Computed values

Crystal & Space group & Case & Theory & Remark & Q (V_Os mechanism, equilibrium, Os-rich, from the most stable site) [eV] & Activation energy for Al-vacancy-mediated diffusion at equilibrium under Os-rich conditions, referenced to the most stable site [eV] & Activation energy for Os-vacancy-mediated diffusion at equilibrium under Al-rich conditions, referenced to the most stable site [eV] & Q (V_Al mechanism, equilibrium, Al-rich, from the most stable site) [eV] \\
\hline
Al1 Os1 & #221 & Pd dissolved, rich limits set by the pure elements or spontaneous vacancies, ignoring other compounds & RPBE on r2SCAN geometries & the same calculation in r2SCAN missed its lab check; this route is in doubt & 3.92 & 7.77 & 3.20 & 9.94 \\